DFT results

Q: What does hybrid DFT (HSE06) give for rhombohedral MgPb$_3$SnS$_5$ (No. 160)?
A: The theoretical band gap is 0.53 eV.